First-principles data

Q: What does r²SCAN+rVV10 give for aniline adsorbed on α-cristobalite SiO2(101) with 4.9 Cl per nm² (coverage 0.61 per nm², intact)?
A: The net Bader charge on the adsorbate is 0.00 e and the vacuum level shift on adsorption is 0.02 eV.

Task: estimate the rev-vdW-DF2 result for BH3 adsorbed on Ir(111) precovered with 1.9 acac per nm² (1.61 nm² cell, acac: acetylacetonate).
Answer: net Bader charge on the adsorbate -0.03 e, work function change on adsorption -0.07 eV and highest harmonic wavenumber of the adsorbate 1836 cm-1

Q: What does rev-vdW-DF2 give for HCHO(ad) on a Ru(0001) slab preloaded with 2.5 acac ligands per nm² (1.59 nm² cell, acac: acetylacetonate)?
A: The net Bader charge on the adsorbate is -0.66 e, the work function change on adsorption is 0.02 eV and the highest harmonic wavenumber of the adsorbate is 2945 cm-1.

Q: What does rev-vdW-DF2 give for CO2 adsorbed on Al-terminated RuAl(100) precovered with 11.2 CO per nm² (1.07 nm² cell) (remark: an adsorbed state may be short-lived)?
A: The net Bader charge on the adsorbate is 0.00 e, the work function change on adsorption is 0.01 eV and the highest harmonic wavenumber of the adsorbate is 2343 cm-1.